Computed values

hexagonal Ge2Bi2Te5 in No. 164, P-for-Te substitution (next to 3 Bi and 3 Ge), 1 out of 20 / SevenNet-0 (machine-learned potential) (remark: doubtful: it includes the strain energy of another functional's geometry) / substitution energy 0.9 eV
FeCo2NiSe6 in No. 146, Pt-for-Co substitution (site 2 of 2), 1 out of 6 / r²SCAN / substitution energy 0.1 eV